| Compound | Case | Theory | Remark | ΔHf (q = +2) [eV] |
|---|---|---|---|---|
| missing O atom near the interface of amorphous HfO2 with amorphous In3GaZn2O8 | 2.0 Å deep in a-HfO2 from interface 1, bonded to 2 Hf and 1 Zn, for EF at the valence band edge of a-In3GaZn2O8 and O2 molecules as the reservoir | HISS | one site in one model; a lower structure may be missing; not checked against measurements | -1.15 |